Calculated properties

formula, space group, system, method, remark, result
ordered In0.25Al0.75P, "P-43m, #215", "Zr_In defect, ordered phase of the alloy", DD-RSH-CAM, a further charge may be stable; this method missed its lab check, maximum stable charge state 1 e; lower limit of the stable charge states 0.00 e
nitrogen vacancy near the Al2SiO5/GaN(0001) interface, -, "1.5 Å deep in GaN, interface 1, Ga-face (0001) GaN/Al2SiO5", TASK, one site in one model; the defect moves or rebonds away from this site; the same calculation in HSE06 missed its lab check, energy of the +1/-1 transition level relative to the valence-band edge of GaN 2.58 eV
AlCl2* on Al-terminated D0₂₃ (tI16) ZrAl3(110), -, -, rev-vdW-DF2, -, "d_min(Al–Zr), adsorbate Al to surface Zr 2.73 Å; minimum Al(ads)-Al(surf) bond distance 2.93 Å; d_min(Cl–Al), adsorbate Cl to surface Al 2.48 Å; length of the longest Al-Cl bond within the adsorbed species 2.28 Å"
fcc Cu Σ5(310)[001] STGB (Si on a host site at the boundary), -, "silicon at an areal density of one atom per 0.20 nm² of interface, tensile loading normal to the interface at 0 K, transverse lattice held constant, 40-site bicrystal with a minimum width of 3.6 Å and interfaces 12 Å apart, strain based on the impurity-free bicrystal's length", r²SCAN, -, "d(Cu–Cu) of the most-stretched pair at the stress maximum 4.18 Å; largest empty-sphere radius at the maximum stress, measured to nuclear centers 2.2 Å; largest in-plane relative displacement of adjacent atoms at the maximum stress 0.7 Å"